Relaxed structures from a DFT study of Sn on Ga's site at the Ga core of the 90° Shockley partial in GaAs (F-43m)

They can include metastable forms and reference structures, such as a clean host or a free molecule. Learned potentials proposed many of the starting structures, and made any amorphous part.

The defect in the dipole's cell (As288Ga287Sn, charge -1), relaxed in r2SCAN:
576
Lattice="19.6274 -19.6999 0.0151 21.968 19.6999 -0.0305 0 0 16.0337" pbc="T T T"
Ga 22.71 -15.988 0.015
As 22.618 -13.533 0.011
Ga 17.991 -12.713 0.011
Ga 24.897 -12.666 0.009
As 10.973 -10.268 0.017
As 17.963 -10.253 0.01
As 24.876 -10.227 0.006
Ga 20.282 -9.435 0.011
As 20.316 -6.98 0.014
As 27.2 -6.981 0.008
Ga 22.632 -6.153 0.012
Ga 29.504 -6.183 0.02
Ga 8.589 -6.135 0.016
Ga 15.699 -6.148 0.004
As 8.495 -3.673 0.019
As 15.828 -3.69 0.002
As 22.743 -3.702 0.019
As 29.543 -3.742 0.011
Ga 3.807 -2.869 0.013
Ga 18.191 -2.874 0.009
Ga 25.057 -2.862 0.007
As 18.527 -0.43 0.011
As 25.313 -0.421 0.033
Ga 1.106 0.418 0.019
Ga 20.85 0.417 -0.001
As 28.129 2.815 0.011
As 35.438 2.819 -0.009
As 21.145 2.866 0.009
As 14.371 3.002 0.009
Ga 23.482 3.696 0.008
Ga 37.741 3.705 -0.018
Ga 16.658 3.752 0.011
As 30.589 6.067 0.014
As 16.717 6.185 0.009
As 23.586 6.155 0.005
Ga 32.921 6.933 -0.011
Ga 19.013 6.99 0.002
Ga 25.916 6.97 0.008
As 12.134 9.423 -0.013
As 19.027 9.436 -0.001
As 25.946 9.434 -0.001
Ga 14.434 10.213 0.02
Ga 28.272 10.248 0.005
Ga 21.325 10.262 -0.008
As 14.406 12.646 0.049
As 21.283 12.716 -0.017
As 28.242 12.716 -0.009
Ga 16.688 13.47 -0.018
Ga 23.583 13.54 -0.017
Ga 18.852 16.797 -0.027
As 3.447 -0.416 0.082
Ga 7.859 0.42 0.083
Ga 30.54 3.559 0.054
Ga 31.847 -3.012 0.156
Ga 13.892 0.622 0.277
As 32.359 -0.621 0.586
Ga 11.667 0.629 1.349
As 34.67 -0.603 1.713
Ga 12.175 -6.069 1.948
As 12.246 -3.584 1.867
As 28.69 -0.453 1.946
As 10.973 2.942 1.918
As 16.979 -16.819 2.004
Ga 19.277 -15.984 2.014
As 19.165 -13.532 2.012
As 26.042 -13.495 1.994
Ga 14.457 -12.757 2.012
Ga 21.468 -12.709 2.014
As 14.459 -10.271 2.009
As 21.436 -10.257 2.012
As 28.305 -10.244 1.996
Ga 30.617 -9.495 2.004
Ga 9.812 -9.403 2.025
Ga 16.793 -9.44 2.016
Ga 23.737 -9.424 2.014
As 30.606 -7.074 2.007
As 16.833 -6.971 2.024
As 23.767 -6.976 2.014
As 9.825 -6.906 2.016
Ga 19.17 -6.157 2.021
Ga 26.073 -6.16 2.009
As 5.022 -3.673 2.024
As 19.292 -3.699 2.032
As 26.159 -3.711 2.008
Ga 35.097 -3.009 1.977
Ga 21.629 -2.863 2.023
Ga 28.466 -2.91 2.012
Ga 14.69 -2.813 1.986
As 21.891 -0.412 2.04
Ga 17.501 0.408 2.043
Ga 24.219 0.431 2.016
Ga 39.295 0.429 1.969
As 4.231 2.877 2.002
As 17.723 2.863 2.015
As 24.619 2.872 2.019
Ga 34.134 3.553 1.989
Ga 20.029 3.694 2.017
Ga 27.001 3.674 2.014
Ga 6.48 3.767 1.975
Ga 13.218 3.834 1.981
As 20.133 6.15 2.008
As 27.078 6.144 2.016
As 34.09 6.061 1.986
As 13.274 6.248 2.008
Ga 29.433 6.925 2.025
Ga 8.697 7.031 1.959
Ga 15.583 6.987 2.013
Ga 22.443 6.982 2.008
As 15.586 9.418 2.018
As 22.475 9.441 2
As 29.46 9.42 2.007
Ga 17.876 10.241 2.004
Ga 24.789 10.268 2.001
As 17.836 12.685 1.995
As 24.76 12.73 1.992
Ga 20.12 13.52 1.989
Ga 27.077 13.563 1.998
As 20.013 15.972 1.973
Ga 22.288 16.814 1.975
As 21.976 19.272 1.985
Ga 32.892 -6.29 2.092
Ga 7.338 -2.798 2.068
As 15.208 -0.401 2.066
Ga 4.632 0.43 2.073
As 31.687 2.747 2.102
As 32.851 -3.865 2.181
As 7.011 -0.342 2.219
Ga 30.967 0.365 2.337
As 11.765 -0.367 3.655
Ga 35.708 0.4 3.823
Ga 11.184 -2.757 3.918
As 38.097 -0.431 3.901
Ga 27.642 0.385 3.946
Ga 9.852 3.818 3.943
As 9.845 6.245 3.95
As 20.434 -16.822 4.017
Ga 22.721 -15.988 4.024
As 15.67 -13.548 4.01
As 22.614 -13.539 4.018
Ga 17.99 -12.72 4.014
Ga 24.903 -12.711 4.014
As 10.977 -10.271 4.022
As 17.967 -10.261 4.015
As 24.863 -10.268 4.015
Ga 27.158 -9.465 4.006
Ga 13.298 -9.4 4.005
Ga 20.285 -9.439 4.016
As 20.325 -6.983 4.018
As 27.156 -7.037 4.013
As 13.32 -6.909 3.988
Ga 29.467 -6.324 4.011
Ga 22.64 -6.15 4.017
Ga 15.676 -6.116 4.026
Ga 8.669 -6.009 4.025
As 29.45 -3.915 3.998
As 36.236 -3.763 3.997
As 22.757 -3.698 4.019
As 15.772 -3.649 4.041
As 8.697 -3.496 4.032
Ga 3.783 -2.879 4.017
Ga 18.156 -2.855 4.035
Ga 25.075 -2.871 4.013
As 3.441 -0.423 4.024
As 25.327 -0.419 4.012
Ga 1.125 0.423 3.999
As 28.139 2.821 4.037
As 35.41 2.846 3.974
As 14.288 2.872 3.966
As 21.15 2.87 4.025
As 7.571 3.005 3.996
Ga 16.589 3.68 4.011
Ga 23.485 3.706 4.019
Ga 37.741 3.692 3.968
As 16.688 6.132 4.012
As 23.595 6.168 4.015
Ga 32.932 6.93 4
Ga 12.138 7.028 4.01
Ga 18.988 6.958 4.011
Ga 25.926 6.991 4.013
As 19.016 9.41 4.003
As 12.13 9.45 4.012
As 25.968 9.461 4.005
Ga 14.443 10.197 4.027
Ga 21.313 10.246 4.004
Ga 28.301 10.294 4.003
As 21.275 12.702 3.994
As 28.305 12.782 3.995
Ga 16.689 13.489 4
Ga 23.573 13.529 3.993
As 23.459 15.984 3.982
Ga 18.852 16.817 3.963
As 18.49 -0.41 4.103
Ga 14.064 0.399 4.058
Ga 20.828 0.421 4.07
Ga 30.564 3.589 4.105
As 30.591 6.084 4.057
As 14.426 12.621 4.051
Ga 31.668 -3.047 4.186
Ga 8.069 0.617 4.292
As 31.143 -0.643 4.67
Ga 10.307 0.606 5.326
As 28.884 -0.614 5.797
As 34.81 -0.475 5.876
Ga 39.245 0.416 5.923
As 10.941 2.926 5.915
As 16.952 -16.827 6.008
Ga 19.26 -15.996 6.017
As 19.155 -13.54 6.022
As 26.041 -13.495 6.031
Ga 14.501 -12.712 6.015
Ga 21.461 -12.717 6.023
As 21.429 -10.263 6.023
As 14.483 -10.242 6.005
As 28.308 -10.25 6.009
Ga 30.612 -9.471 6.033
Ga 9.814 -9.402 6.025
Ga 16.812 -9.427 6.018
Ga 23.731 -9.433 6.017
As 16.853 -6.967 6.015
As 23.758 -6.986 6.023
As 30.604 -7.047 6.038
As 9.825 -6.907 6.026
Ga 19.189 -6.153 6.023
Ga 26.066 -6.187 6.022
Ga 12.171 -6.061 6.009
As 4.999 -3.702 6.011
As 19.319 -3.699 6.023
As 26.135 -3.744 6.026
As 12.225 -3.571 6.009
Ga 28.442 -3.016 5.995
Ga 21.66 -2.863 6.03
Ga 35.08 -2.938 5.983
Ga 7.3 -2.812 6.012
As 21.983 -0.417 6.043
Ga 24.309 0.432 6.039
As 4.229 2.882 6.015
As 17.697 2.863 6.025
As 24.622 2.88 6.028
Ga 13.232 3.723 5.976
Ga 20.018 3.688 6.024
Ga 26.985 3.688 6.019
Ga 34.226 3.672 6.017
Ga 6.489 3.767 6.021
As 20.125 6.147 6.019
As 34.151 6.142 6.001
As 13.257 6.169 5.997
As 27.077 6.155 6.02
Ga 8.705 7.016 5.97
Ga 15.562 6.954 6.014
Ga 22.439 6.975 6.017
Ga 29.421 6.965 6.035
As 15.582 9.389 6.022
As 22.471 9.434 6.01
As 29.455 9.446 6.014
Ga 17.873 10.222 6.005
Ga 24.785 10.256 6.009
As 17.842 12.666 5.993
As 24.751 12.716 5.998
Ga 20.118 13.527 5.993
Ga 27.066 13.541 5.993
As 20.011 15.984 5.972
Ga 22.288 16.825 5.981
As 21.974 19.284 5.963
Ga 32.904 -6.292 6.062
As 32.871 -3.865 6.111
Ga 14.638 -2.785 6.066
As 6.747 -0.4 6.09
Ga 4.468 0.421 6.055
Ga 17.32 0.42 6.098
As 31.904 2.807 6.109
As 14.93 -0.335 6.208
Ga 32.554 0.408 6.34
As 10.191 -0.393 7.63
Ga 10.809 -2.784 7.911
Ga 35.913 0.367 7.88
Ga 9.869 3.783 7.93
As 20.423 -16.824 8.025
Ga 22.709 -15.989 8.025
As 15.675 -13.537 8.024
As 22.618 -13.533 8.027
Ga 17.993 -12.711 8.028
Ga 24.897 -12.667 8.019
As 10.98 -10.257 8.033
As 17.968 -10.25 8.028
As 24.877 -10.227 8.023
Ga 13.312 -9.425 8.012
Ga 20.288 -9.43 8.029
Ga 27.18 -9.419 8.011
As 13.356 -6.951 7.988
As 20.328 -6.972 8.032
As 27.204 -6.977 8.027
Ga 29.512 -6.189 8.042
Ga 8.592 -6.126 8.03
Ga 15.704 -6.144 8.022
Ga 22.648 -6.144 8.033
As 36.239 -3.795 7.968
As 8.499 -3.666 8.028
As 15.835 -3.686 8.018
As 22.777 -3.687 8.036
As 29.562 -3.74 8.039
Ga 3.805 -2.869 8.025
Ga 18.199 -2.869 8.032
Ga 25.107 -2.859 8.04
As 18.546 -0.425 8.033
As 25.518 -0.418 7.977
As 38.224 -0.439 7.959
Ga 1.097 0.417 8.033
Ga 20.874 0.418 8.034
Ga 27.925 0.401 7.985
As 35.438 2.815 8.004
As 7.627 2.889 8.001
As 21.15 2.869 8.029
As 28.192 2.851 7.998
As 14.363 3.01 8.013
Ga 23.487 3.699 8.034
Ga 37.743 3.701 7.997
Ga 16.65 3.757 8.026
As 30.601 6.104 8.028
As 9.84 6.214 7.968
As 16.713 6.189 8.026
As 23.588 6.158 8.025
Ga 32.938 6.95 8.007
Ga 12.137 6.995 7.997
Ga 19.008 6.994 8.021
Ga 25.92 6.967 8.029
As 12.131 9.421 8.011
As 19.024 9.439 8.017
As 25.948 9.432 8.017
Ga 14.439 10.189 8.023
Ga 21.322 10.265 8.011
Ga 28.273 10.252 8.022
As 14.417 12.615 8.042
As 21.28 12.719 8.001
As 28.244 12.72 8.007
Ga 16.69 13.466 7.989
Ga 23.581 13.542 8.001
As 23.472 15.997 7.989
Ga 18.854 16.798 7.977
As 3.438 -0.418 8.085
Ga 7.908 0.414 8.058
Ga 30.595 3.616 8.069
Ga 31.88 -3.027 8.166
Ga 13.905 0.629 8.283
As 32.444 -0.638 8.57
Ga 11.651 0.626 9.272
As 34.705 -0.625 9.753
As 12.244 -3.588 9.857
As 10.972 2.932 9.915
As 16.973 -16.821 10.023
Ga 19.273 -15.985 10.03
As 19.165 -13.531 10.03
As 26.04 -13.493 10.009
Ga 14.467 -12.747 10.03
Ga 21.469 -12.707 10.029
As 14.467 -10.263 10.025
As 21.441 -10.253 10.03
As 28.302 -10.241 10.012
Ga 30.61 -9.483 10.026
Ga 9.815 -9.402 10.043
Ga 16.8 -9.433 10.034
Ga 23.743 -9.417 10.031
As 30.599 -7.061 10.042
As 16.843 -6.964 10.041
As 23.781 -6.967 10.034
As 9.826 -6.906 10.029
Ga 12.177 -6.072 9.957
Ga 19.182 -6.15 10.038
Ga 26.089 -6.144 10.034
As 5.017 -3.677 10.04
As 19.316 -3.69 10.046
As 26.205 -3.692 10.043
Ga 35.123 -3.035 9.988
Ga 21.661 -2.854 10.041
Ga 14.69 -2.816 10
As 21.999 -0.409 10.033
As 28.858 -0.442 10.049
Ga 24.379 0.414 10.016
Ga 39.27 0.424 9.983
As 4.227 2.878 10.016
As 17.724 2.869 10.027
As 24.652 2.867 10.026
Ga 27.034 3.65 10.046
Ga 34.148 3.571 10.007
Ga 20.031 3.699 10.033
Ga 6.474 3.769 9.965
Ga 13.215 3.831 9.988
As 27.094 6.127 10.025
As 34.104 6.075 10.003
As 13.271 6.246 10.022
As 20.132 6.154 10.025
Ga 8.695 7.034 9.959
Ga 15.58 6.989 10.03
Ga 22.443 6.983 10.027
As 15.582 9.42 10.037
As 22.474 9.443 10.018
As 29.462 9.423 10.024
Ga 17.872 10.243 10.02
Ga 24.788 10.266 10.018
As 17.831 12.688 10.011
As 24.758 12.728 10.009
Ga 20.114 13.524 10.005
Ga 27.075 13.56 10.013
As 20.005 15.975 9.988
Ga 22.281 16.816 9.991
As 21.96 19.273 9.997
Ga 32.907 -6.339 10.08
As 32.903 -3.938 10.147
Ga 28.527 -2.891 10.068
Ga 7.337 -2.816 10.073
As 15.219 -0.402 10.07
Ga 4.613 0.429 10.072
Ga 17.511 0.413 10.054
As 31.722 2.795 10.105
Ga 29.441 6.93 10.05
As 6.995 -0.358 10.177
Ga 31.189 0.393 10.345
As 11.839 -0.44 11.57
Ga 11.183 -2.817 11.923
As 38.092 -0.432 11.931
Ga 35.697 0.393 11.872
Ga 9.85 3.84 11.917
As 20.433 -16.822 12.033
Ga 22.719 -15.984 12.038
As 15.671 -13.55 12.029
As 22.615 -13.535 12.034
Ga 17.99 -12.72 12.032
Ga 24.903 -12.702 12.028
As 10.98 -10.27 12.039
As 17.97 -10.26 12.033
As 24.87 -10.257 12.032
Ga 13.301 -9.398 12.021
Ga 20.289 -9.436 12.034
Ga 27.165 -9.443 12.023
As 20.334 -6.98 12.036
As 27.173 -7.012 12.038
As 13.322 -6.906 12.001
Ga 29.471 -6.239 12.043
Ga 15.679 -6.115 12.041
Ga 22.65 -6.142 12.037
Ga 8.668 -6.023 12.041
As 36.237 -3.769 12.027
As 22.782 -3.691 12.038
As 8.69 -3.506 12.043
Ga 3.779 -2.88 12.032
Ga 18.164 -2.851 12.043
As 3.437 -0.423 12.034
As 25.433 -0.416 12.046
Ga 1.116 0.422 12.012
As 35.403 2.843 11.998
As 14.295 2.88 11.974
As 21.16 2.869 12.031
As 7.562 3.037 12.011
Ga 16.598 3.688 12.025
Ga 23.501 3.694 12.032
Ga 37.733 3.687 11.99
As 16.687 6.14 12.031
As 23.6 6.159 12.024
As 9.84 6.261 11.959
Ga 32.936 6.932 12.018
Ga 12.14 7.033 12.021
Ga 18.989 6.963 12.027
Ga 25.934 6.978 12.025
As 19.013 9.415 12.021
As 12.129 9.454 12.029
As 25.97 9.452 12.017
Ga 21.311 10.249 12.021
Ga 28.301 10.288 12.022
As 21.271 12.705 12.01
As 28.302 12.777 12.011
Ga 16.684 13.486 12.021
Ga 23.57 13.53 12.009
As 23.454 15.985 11.998
Ga 18.849 16.817 11.985
As 29.521 -3.827 12.07
As 15.778 -3.646 12.052
Ga 31.804 -3.023 12.124
Ga 25.107 -2.857 12.051
As 18.515 -0.408 12.101
Ga 27.804 0.342 12.139
Ga 14.105 0.411 12.067
Ga 20.867 0.417 12.051
As 28.165 2.812 12.07
Ga 30.573 3.584 12.128
As 30.599 6.082 12.075
Ga 14.443 10.203 12.05
As 14.42 12.624 12.076
Ga 7.882 0.638 12.256
As 31.455 -0.685 12.442
Sn 10.293 0.591 13.357
Ga 39.249 0.413 13.947
As 10.958 3.054 13.938
As 16.951 -16.828 14.029
Ga 19.259 -15.996 14.036
As 19.157 -13.54 14.039
As 26.039 -13.487 14.048
Ga 14.494 -12.717 14.032
Ga 21.462 -12.715 14.041
As 21.433 -10.259 14.041
As 14.479 -10.245 14.022
As 28.31 -10.244 14.025
Ga 30.611 -9.458 14.047
Ga 9.814 -9.409 14.043
Ga 16.809 -9.43 14.034
Ga 23.735 -9.423 14.034
As 16.85 -6.969 14.03
As 23.768 -6.975 14.043
As 9.824 -6.912 14.044
Ga 19.186 -6.155 14.036
Ga 26.074 -6.152 14.042
Ga 12.171 -6.073 14.027
As 4.996 -3.705 14.028
As 19.314 -3.701 14.034
As 12.23 -3.578 14.026
Ga 21.654 -2.866 14.037
Ga 35.086 -2.936 14.02
Ga 7.302 -2.832 14.029
Ga 28.466 -2.822 14.038
As 34.852 -0.477 13.952
As 21.969 -0.42 14.042
Ga 24.294 0.421 14.032
As 4.224 2.884 14.032
As 17.701 2.863 14.037
As 24.628 2.871 14.041
Ga 13.292 3.744 13.999
Ga 20.024 3.684 14.032
Ga 26.997 3.687 14.048
Ga 34.204 3.659 14.04
As 20.128 6.144 14.031
As 34.145 6.131 14.02
As 13.264 6.184 14.013
As 27.077 6.154 14.037
Ga 8.703 7.022 13.988
Ga 15.569 6.97 14.037
Ga 22.443 6.971 14.028
As 22.471 9.431 14.022
As 29.455 9.438 14.033
Ga 17.874 10.227 14.025
Ga 24.786 10.252 14.021
As 17.838 12.67 14.016
As 24.75 12.713 14.011
Ga 20.115 13.53 14.012
Ga 27.065 13.537 14.01
As 20.008 15.986 13.996
Ga 22.286 16.825 14.002
As 21.979 19.285 13.986
As 30.603 -7.034 14.053
Ga 32.901 -6.269 14.092
As 32.873 -3.849 14.138
As 26.181 -3.711 14.058
Ga 14.646 -2.787 14.078
As 28.993 -0.462 14.096
As 6.73 -0.412 14.127
Ga 4.446 0.422 14.075
Ga 17.33 0.419 14.1
As 31.888 2.775 14.132
Ga 6.478 3.779 14.051
Ga 29.423 6.954 14.055
As 15.58 9.406 14.051
As 14.93 -0.335 14.225
Ga 32.557 0.371 14.284
As 10.159 -0.436 15.795
Ga 10.822 -2.842 15.947
Ga 27.656 0.358 15.918
Ga 35.948 0.385 15.917
As 20.425 -16.824 16.042
As 15.673 -13.536 16.041
Ga 13.305 -9.432 16.03
Ga 27.179 -9.421 16.029
As 13.35 -6.955 16.01
As 36.234 -3.793 16.006
As 38.244 -0.44 15.994
As 7.622 2.895 16.023
Ga 9.857 3.804 15.993
As 9.839 6.23 15.99
Ga 12.143 6.997 16.018
As 23.475 15.995 16.005
